First-principles data

reaction Rh(acac)(cod)* → Rh(acac)* + cod* on Rh(111), acac: acetylacetonate, cod: 1,5-cyclooctadiene by RPBE//rev-vdW-DF2 (remark: the path may rise further; only an estimate, as no saddle converged) → transition-state energy referenced to the vapor-phase reactant 2.54 eV
reaction O2* → 2 O* on Ru(0001) precovered with 1.3 dmbd per nm², 1.59 nm² cell, dmbd: 2,3-dimethylbutadiene by r2SCAN+rVV10//rev-vdW-DF2 (remark: the same calculation in rev-vdW-DF2 missed its lab check on clean surfaces' barriers; any barrier to entering the layer is left out) → transition-state energy referenced to the vapor-phase reactant -2.19 eV
the reaction BH3* → BH2* + H* on Mo(110) precovered with 8.9 Cl per nm², 1.12 nm² cell by rev-vdW-DF2 (remark: this method missed its lab check on clean surfaces' barriers; any barrier to entering the layer is left out) → transition-state energy referenced to the vapor-phase reactant -0.90 eV
SiCl3OH(a) → SiCl3(a) + OH(a) at the Si-terminated MoSi2(112) surface, tetragonal polymorph by RPBE//rev-vdW-DF2 → transition-state energy referenced to the vapor-phase reactant 1.18 eV
cleavage of iodine from surface-bound SiClI3, with SiClI2 and I both staying adsorbed, on C54-TiSi2(111) terminated by silicon by RPBE//rev-vdW-DF2 → transition-state energy referenced to the vapor-phase reactant 0.70 eV
decomposition of surface-bound SiH3OC(CH3)(CHC(CH3)(O)) to adsorbed acetylacetonate and adsorbed SiH3 on iridium (111), acac: acetylacetonate by RPBE//rev-vdW-DF2 (remark: the path may rise further; the barrier may be far too high, as the path may not begin at the reactant's lowest pose; it probably has a faster way to split; only an estimate, as no saddle converged; further bonds break past the saddle; the top lies below the separated reactants or products) → transition-state energy referenced to the vapor-phase reactant 0.11 eV